Simulation summary

Q: What does r²SCAN give for SnSiGe2 (P3m1) (+1% biaxial strain in the (0001) plane)?
A: The a is 4.149 Å, the cell length c is 6.798 Å, the density is 4.785 g/cm³, the average nearest-neighbor distance ⟨dNN⟩ is 2.510 Å, the smallest first-neighbour distance of silicon is 2.505 Å and the distance from silicon to the furthest atom in its first coordination sphere is 2.612 Å.

Q: What does r²SCAN give for MgCdSSe (Pmm2, no. 25) (pressurized to 1 GPa)?
A: The a is 4.151 Å, the b lattice parameter is 4.171 Å, the cell length c is 5.828 Å, the density is 4.077 g/cm³, the average nearest-neighbor distance ⟨dNN⟩ is 2.497 Å and the smallest first-neighbour distance of magnesium is 2.449 Å.